Computed values

* orthorhombic La4Ti2Zn2BiAs3O4 (Fmm2, #42): r²SCAN mean atomic volume 20.1 Å³/atom
* trigonal BaGaP2O8 (P-3, #147), point defect Sb_P, 1-in-6 replacement: HSEsol D(E) averaged from about 0.4 eV below to about 0.4 eV above EF 0.447 states/eV per atom